ωB97M-V//r2SCAN+rVV10 gives atomic O adsorbed on a-InGaZnO₄ with 6.9 OH nm⁻² (coverage of 0.86 × 10¹⁴ cm⁻²) (remark: not checked against measurements; one small patch, and a learned potential made the glass; the surface is metastable, as it has a lower form; a bond of the surface opens) an adsorbate binding energy Eb (more negative = stronger binding) of -2.21 eV and an adsorption energy per half O₂ molecule consumed, free O₂ as reference of 0.46 eV.
DFT-r2SCAN predicts that shear displacement of 1/2[11̄0] across the (111) slip plane in AlAs (space group F4̄3m, cubic) (shuffle plane, p-type with a carrier density of 2×10²⁰ cm⁻³) (remark: not checked against measurements) has an unstable stacking fault energy γ_usf with in-plane relaxation also allowed of 1134 mJ/m² and a fractional slip displacement at the energy maximum, with lateral as well as normal relaxation of 0.5.
DD-r2SCAN gives a scandium–oxygen divacancy (v_Sc–v_O) in cubic Sc₂O₃ (lowest-energy structure taken separately for each charge) (remark: not checked against measurements) an ε(−2/−3) − Ev of 6.06 eV, a shift per unit pressure of the (-2/-3) defect level measured from the valence band edge, ET − EV of 15 meV/GPa and a pressure coefficient of EC − ε(-2/-3) of -7 meV/GPa.
harmonic transition-state theory on rev-vdW-DF2 gives the bimolecular surface reaction of RuCl₄ and SiH₃ adsorbates to RuCl₃ and SiH₃Cl adsorbates on the (0001) face of ruthenium (remark: this method missed its lab check on barriers; only an estimate, as no saddle converged; a reactant or product has no intact minimum; further bonds break past the saddle) a log10 of the forward rate constant in s⁻¹ at 200 °C, per site at unit coverages of -1.8, a log10 of the forward rate constant in s⁻¹ at 300 °C, per site at unit coverages of 0.8 and a log10 of the forward rate constant in s⁻¹ at 400 °C, per site at unit coverages of 2.7.